DFT results

cubic boron arsenide, H$_{i}$, q = -1, without phonon-carrier scattering
functional: r2SCAN + T-matrix and Boltzmann transport
remark: this method missed its lab check on dopants that give free carriers
lattice thermal conductivity at 300 K for a defect concentration of 1 × 10¹⁷ cm⁻³: 1430 W/m-K
lattice thermal conductivity κ$_L$ (300 K, 1e18 defects/cm³): 1290 W/m-K
phononic thermal conductivity at 300 K with 1 × 10¹⁹ defects per cubic centimetre: 685 W/m-K
lattice thermal conductivity (LTC) with 1 × 10^20 defects/cm^3 at T = 300 K: 197 W/m-K
κ$_{ph}$ (T = 300 K, n$_{def}$ = 1 × 10²¹ cm⁻³): 71.3 W/m-K